First-principles data

B31 nickel monosilicide (+6.75% shear strain between [100] and [001]) was studied in PBE, where its energy difference ΔE with respect to the unstrained lattice equals 22.75 meV/atom and its τ equals 8.748 GPa.

MoW2Ge3Si3 [I4mm] (+1% biaxial strain in the (001) plane) was studied in PBEsol, where its energy difference ΔE with respect to the unstrained lattice equals 3.810 meV/atom and its direction-averaged in-plane stress σip (positive for tension) equals 4.495 GPa.

Within PET-OMat-S (machine-learned potential), Pt2GeSi [Pmc2_1] (+2% biaxial strain in the (001) plane, other dimensions held) is found to have an energy difference ΔE with respect to the unstrained lattice of 12.03 meV/atom and a direction-averaged in-plane stress σip (positive for tension) of 5.609 GPa.

Within PET-OMAD-S (machine-learned potential), Ge3Si3N8 [C2] (-3% uniaxial strain along [001]) is found to have an energy difference ΔE with respect to the unstrained lattice of 5.719 meV/atom and a σ (uniaxial, tension positive) of -5.766 GPa.

AlInCu2Se4 [I-4] (+1.5% uniaxial strain along [100]) was studied in PET-OMat-S (machine-learned potential), where its energy difference ΔE with respect to the unstrained lattice equals 0.683 meV/atom and its σ (uniaxial, tension positive) equals 0.621 GPa.

Within PBE+D3(BJ), NbSSe [P-6m2] (+1.5% biaxial strain in the (0001) plane) is found to have an energy difference ΔE with respect to the unstrained lattice of 5.282 meV/atom and a direction-averaged in-plane stress σip (positive for tension) of 3.070 GPa.

Within PBE, CuLi2TeS3I [Cm] (-1% biaxial strain in the (010) plane) is found to have an energy difference ΔE with respect to the unstrained lattice of 1.172 meV/atom.

LiSbO2 [Pmma] (+1% biaxial strain in the (001) plane) was studied in PBE, where its energy difference ΔE with respect to the unstrained lattice equals 1.350 meV/atom and its direction-averaged in-plane stress σip (positive for tension) equals 1.711 GPa.

Within PBEsol, a two-dimensional crystal of MoSeTe (+1.5% uniaxial strain in its plane, at right angles to a shortest lattice vector) is found to have an energy difference ΔE with respect to the unstrained lattice of 2.209 meV/atom and an in-plane uniaxial stress (+ tensile, − compressive) of 1.386 N/m.

Within SevenNet-0+D3(BJ) (machine-learned potential), ZnMnCd2Te4 [Cm] (+1% uniaxial strain along [100]) is found to have an energy difference ΔE with respect to the unstrained lattice of 0.340 meV/atom and a σ (uniaxial, tension positive) of 0.351 GPa.

2H-WSe2 [P63/mmc] (+2% uniaxial strain along [11-20]) was studied in CHGNet 0.3.0+D3(BJ) (machine-learned potential), where its energy difference ΔE with respect to the unstrained lattice equals 2.953 meV/atom and its σ (uniaxial, tension positive) equals 2.284 GPa.

Within PBE, caesium hexachlorogermanate [Fm-3m] (-2.25% biaxial strain in the (001) plane) is found to have an energy difference ΔE with respect to the unstrained lattice of 1.911 meV/atom and a direction-averaged in-plane stress σip (positive for tension) of -0.443 GPa.

Within LDA (VWN), Al3AsSb2 [P3m1] (+3% biaxial strain in the (11-20) plane) (remark: doubtful: it includes the strain energy of another functional's geometry) is found to have an energy difference ΔE with respect to the unstrained lattice of 40.45 meV/atom.

Ti3NbO8 [P2/m] (+2% biaxial strain in the (010) plane) was studied in vdW-DF-cx, where its energy difference ΔE with respect to the unstrained lattice equals 9.403 meV/atom and its direction-averaged in-plane stress σip (positive for tension) equals 7.045 GPa.

Ru5Ta3B2 [P4/mbm] (-3.6% uniaxial strain along [110]) was studied in PET-MAD-S 1.6 (machine-learned potential), where its energy difference ΔE with respect to the unstrained lattice equals 20.79 meV/atom and its σ (uniaxial, tension positive) equals -13.81 GPa.

zirconium triselenide [P2_1/m] (+2% uniaxial strain along [010]) was studied in PBE+D3(BJ), where its energy difference ΔE with respect to the unstrained lattice equals 2.956 meV/atom and its σ (uniaxial, tension positive) equals 2.220 GPa.

GeBiGaTe4 [R3m] (+2% biaxial strain in the (0001) plane) was studied in rev-vdW-DF2, where its energy difference ΔE with respect to the unstrained lattice equals 4.074 meV/atom and its direction-averaged in-plane stress σip (positive for tension) equals 1.114 GPa.

Within PET-OMat-S (machine-learned potential), Zn7S4Se3 [R3m] (+0.75% biaxial strain in the (0001) plane) is found to have an energy difference ΔE with respect to the unstrained lattice of 1.008 meV/atom and a direction-averaged in-plane stress σip (positive for tension) of 0.976 GPa.

Within SevenNet-l3i5 (machine-learned potential), CuPt-ordered AlGaAs2 [R3m] (-2.25% uniaxial strain along [0001]) is found to have an energy difference ΔE with respect to the unstrained lattice of 3.539 meV/atom and a σ (uniaxial, tension positive) of -2.099 GPa.

IrRu3O8 [P2/m] (+4.5% shear strain between [100] and [001]) was studied in MACE-MPA-0 (machine-learned potential), where its energy difference ΔE with respect to the unstrained lattice equals 9.498 meV/atom and its τ equals 6.296 GPa.

antifluorite dipotassium telluride (+1% biaxial strain in the (110) plane, other dimensions held) was studied in LDA, where its energy difference ΔE with respect to the unstrained lattice equals 1.018 meV/atom and its direction-averaged in-plane stress σip (positive for tension) equals 0.382 GPa.

Within PBEsol, MoSi2-type Al2Os (+1.6% biaxial strain in the (001) plane) is found to have an energy difference ΔE with respect to the unstrained lattice of 8.418 meV/atom and a direction-averaged in-plane stress σip (positive for tension) of 5.989 GPa.

GaCsS2-mC16 (+1% uniaxial strain along [010]) was studied in PBE, where its energy difference ΔE with respect to the unstrained lattice equals 0.066 meV/atom and its σ (uniaxial, tension positive) equals 0.145 GPa.

NbAlTe4 [I222] (+6.75% shear strain between [010] and [001]) was studied in rev-vdW-DF2, where its energy difference ΔE with respect to the unstrained lattice equals 4.197 meV/atom and its τ equals 0.581 GPa.

2H-aluminium nitride (-1.5% uniaxial strain along [11-20]) was studied in MEAM (force field), where its energy difference ΔE with respect to the unstrained lattice equals 1.475 meV/atom and its σ (uniaxial, tension positive) equals -3.131 GPa.

Ni2PdPtGe4 [Pm] (-0.75% uniaxial strain along [010]) was studied in PET-OMat-S (machine-learned potential), where its energy difference ΔE with respect to the unstrained lattice equals 0.185 meV/atom and its σ (uniaxial, tension positive) equals -0.495 GPa.

Al2InN3 [Cc] (-2.25% biaxial strain in the (001) plane) was studied in SevenNet-l3i5 (machine-learned potential), where its energy difference ΔE with respect to the unstrained lattice equals 14.01 meV/atom and its direction-averaged in-plane stress σip (positive for tension) equals -8.480 GPa.

stannite-type copper zinc tin selenide (+1.6% biaxial strain in the (001) plane, other dimensions held) was studied in PET-MAD-S 1.6 (machine-learned potential), where its energy difference ΔE with respect to the unstrained lattice equals 4.639 meV/atom and its direction-averaged in-plane stress σip (positive for tension) equals 1.938 GPa.

zirconium(IV) silicate [P4/nbm] (+1.5% shear strain between [100] and [001]) was studied in MACE-MPA-0+D3(BJ) (machine-learned potential), where its energy difference ΔE with respect to the unstrained lattice equals 0.645 meV/atom and its τ equals 1.386 GPa.

Within Stillinger-Weber (force field), Cd3S2Se [P3m1] (+0.75% biaxial strain in the (0001) plane) is found to have an energy difference ΔE with respect to the unstrained lattice of 1.168 meV/atom and a direction-averaged in-plane stress σip (positive for tension) of 0.954 GPa.

SnSiO4 [Cmmm] (-1.5% biaxial strain in the (001) plane) was studied in LDA, where its energy difference ΔE with respect to the unstrained lattice equals 6.244 meV/atom and its direction-averaged in-plane stress σip (positive for tension) equals -7.118 GPa.

Sc2YN3 [P-3m1] (+0.8% uniaxial strain along [1-100]) was studied in PBE, where its energy difference ΔE with respect to the unstrained lattice equals 0.747 meV/atom and its σ (uniaxial, tension positive) equals 2.552 GPa.